Simulation summary

When KInTe2 [I4/mcm] is calculated with HSE06@PBE, the theoretical smallest direct gap is 1.904 eV.
When calcite-type CCoO₃ (uniaxial ε_[0001] = +3%, ε⊥ = 0) is calculated with PBE+U, the largest spin moment on one atom is 2.772 μB.
We ran PBE+U on LiCrSiO4 [Pnma] and found that its net magnetic moment is 0.43 μB per atom.
We ran GGA-PBE on trigonal ordered PbSi₀.₅Ge₁.₅ [P3m1] and found that its density is 6.259 g/cm³, its mean distance to the nearest neighbour is 2.625 Å, its lattice constant a is 4.329 Å, its lattice constant c is 10.80 Å and its mean distance from the Pb site to its 4 nearest neighbours is 2.719 Å.
We ran PET-OMat-S (machine-learned potential) on CrTaN2 [R-3m] and found that its volume is 9.7 Å³ per atom.
We ran PW91 on L12 Pd3Fe [Pm-3m] (remark: without LO-TO splitting) and found that its highest zone-center phonon frequency is 222 cm⁻¹.
When tetragonal C₅Mo₂NbZr₂ [I4/mmm] is calculated with GGA-PBE, the density is 7.567 g/cm³, the mean distance to the nearest neighbour is 2.210 Å, the lattice constant a is 3.205 Å, the lattice constant c is 22.54 Å and the mean distance from the Zr site to its 6 nearest neighbours is 2.289 Å.
We ran PET-OMat-S (machine-learned potential) on rhombohedral ordered SnSe₀.₄Te₀.₆ [R3̄m] and found that its elastic constant C44 is 37.49 GPa, its Poisson's ratio (Hill average) is 0.282, its longitudinal speed of sound in a polycrystal is 3.321 km/s, its transverse speed of sound in a polycrystal is 1.829 km/s and its elastic Debye temperature is 193.8 K.
We ran PET-OMat-S (machine-learned potential) on monoclinic BCCo₂Fe₂ [Pm] (-1.5% axial strain in the [100] direction) and found that its volume is 9.5 Å³ per atom.
We ran GGA-PBE on trigonal Cd₅HgS₂Se₄ [P3m1] (+0.8% isotropic strain within the (0001) plane) and found that its lattice constant a is 4.367 Å, its lattice constant c is 21.07 Å, its density is 5.450 g/cm³, its mean distance to the nearest neighbour is 2.638 Å, its shortest distance from Hg to its first shell of neighbours is 2.638 Å and its longest distance from Hg to its first shell of neighbours is 2.719 Å.
We ran r²SCAN+D3(BJ) on monoclinic ordered MoS₀.₅SeTe₀.₅ [Cm] and found that its lattice constant a is 26.93 Å, its lattice constant b is 3.322 Å, its lattice constant c is 5.749 Å, its density is 6.735 g/cm³, its mean distance to the nearest neighbour is 2.520 Å and its β of the conventional cell is 102.3 °.
We ran EAM (force field) on orthorhombic CoCu [Pmmn] (remark: without LO-TO splitting) and found that its highest zone-center phonon frequency is 301 cm⁻¹.
When monoclinic ordered Cd₀.₅Zn₀.₅Ga₂O₄ [C2/m] is calculated with HSE06@PBE, the theoretical smallest direct gap is 2.329 eV.
Experiment gives TiS2 (P-3m1) a formation enthalpy of -407.1 kJ/mol (hexagonal, 298 K). When TiS2 [P-3m1] is calculated with r²SCAN+rVV10, the formation energy is -1.60 eV per atom.
When monoclinic ordered W₀.₁₂₅Mo₀.₈₇₅ [P2/m] is calculated with GGA-PBE, the density of states within about 0.2 eV of the Fermi level is 0.633 states/eV per atom.
When cubic ordered AlSb₀.₂₅As₀.₇₅ [P4̄3m] (+2.25% isotropic strain within the (001) plane) is calculated with GGA-PBE, the energy relative to the unstrained cell is 7.302 meV/atom and the mean in-plane stress, positive in tension is 2.049 GPa.